Calculated properties

## BaCa6Mg2 in P4/mmm, neutral Ca vacancy (site 3 of 3), 36-atom cell, from the pure elements
PBEsol results
formation energy E_f: 1.08 eV

## MgCdZn4O6 in P3, neutral Zn vacancy (site 2 of 2), 36-atom cell, from the pure elements
HSE06 results
remark: doubtful: it includes the strain energy of another functional's geometry
formation energy E_f: 7.48 eV

## ordered Mg0.75Cd0.25F2 in Cmmm, neutral vacancy on the Mg sublattice (site 1 of 2), 24-atom cell, from the pure elements
SevenNet-l3i5 (machine-learned potential) results
formation energy E_f: 12.01 eV

## Y2MgN in P63/mmc, neutral vacancy on the Mg sublattice, 32-atom cell, from the pure elements
HSE06 results
remark: doubtful: it includes the strain energy of another functional's geometry
formation energy E_f: 1.29 eV

## AlPd2Y2 in P4/mbm, neutral vacancy on the Pd sublattice, 30-atom cell, from the pure elements
PBEsol results
formation energy E_f: 1.60 eV

## Zn3Pd2Sc3 in P-62m, neutral vacancy on the Sc sublattice, 24-atom cell, from the pure elements
PET-OMat-S (machine-learned potential) results
formation energy E_f: 2.30 eV

## Al2ZnPtY in I4mm, neutral interstitial H, 25-atom cell, from the pure elements
PET-OMat-S (machine-learned potential) results
formation energy E_f: 0.22 eV

## TaCu2KSe4 in Pm, neutral antisite Cu on the Ta sublattice, 32-atom cell, from the pure elements
PBEsol results
remark: doubtful: it relaxed to a cell whose proportions differ from the given one's by over 8%
formation energy E_f: 4.22 eV

## GaInNAs in Pmm2, neutral vacancy on the As sublattice, 32-atom cell, from the pure elements
LDA results
remark: doubtful: it includes the strain energy of another functional's geometry
formation energy E_f: 0.01 eV

## ScGeSbTe4 in Cm, neutral interstitial Cu, 42-atom cell, from the pure elements
optB86b-vdW results
remark: doubtful: it includes the strain energy of another functional's geometry
formation energy E_f: 0.01 eV

## NbTiBa2O6 in P4/mmm, neutral interstitial Nb, 30-atom cell, from the pure elements
LAK results
remark: doubtful: it includes the strain energy of another functional's geometry
formation energy E_f: 8.56 eV

## ZnAgSr2 in P4/mmm, neutral vacancy on the Ag sublattice, 32-atom cell, from the pure elements
r2SCAN+SOC results
remark: doubtful: it includes the strain energy of another functional's geometry
formation energy E_f: 0.52 eV

## V6RhCo in Pm-3, neutral Co-on-V antisite, 32-atom cell, from the pure elements
HSE06 results
remark: doubtful: it includes the strain energy of another functional's geometry
formation energy E_f: 1.48 eV

## AlB6N7 in C2, neutral vacancy on the Al sublattice, 56-atom cell, from the pure elements
HSE06 results
formation energy E_f: 7.09 eV

## Mg5Sc4 in I4/mmm, neutral Sc-on-Mg antisite (next to 8 Mg and 4 Sc), 27-atom cell, Sc-rich
r2SCAN+rVV10 results
formation energy E_f: 0.58 eV

## AlIn5P5As in Cm, neutral antisite Al on the In sublattice (site 5 of 5), 36-atom cell, from the pure elements
SevenNet-l3i5 (machine-learned potential) results
formation energy E_f: -0.63 eV